Computed values

When a pair of neutral Mn and Kr atoms in vacuum (lowest unrestricted SCF solution located) is calculated with scalar-relativistic r2SCAN, the expectation value of S² (3.25 Å apart) is 8.78, the expectation value of S² (3.5 Å apart) is 8.78 and the expectation value of S² (3.75 Å apart) is 8.78.